Calculated properties

1. Ta<sub>2</sub>NbCN<sub>2</sub> [Cm], Hf dopant on a Ta site (site 2 of 4), 1 in 12: MS-B86bl (remark: doubtful: it includes the strain energy of another functional's geometry) substitution energy E<sub>sub</sub> 0.08 eV
2. Hf2NbPd9 [P4/mmm]: HSEsol electronic density of states near the Fermi level (within about 0.4 eV) 0.534 states/eV per atom
3. copper(II) tantalate [P-1], (100) surface, 7.3 Å film: HSE06 hybrid DFT (remark: not the ground state) calculated band-gap energy 3.31 eV [measured: bulk CuTa2O6 (phase not stated): band gap 2.4 eV]
4. AlB2-type yttrium disilicide, Mg dopant on a Si site, 1 in 16: r2SCAN meta-GGA substitution energy E<sub>sub</sub> 0.04 eV